First-principles data

Q: What does B3LYP give for CeWO4Cl (Pc)?
A: The formation energy per atom is -2.88 eV per atom.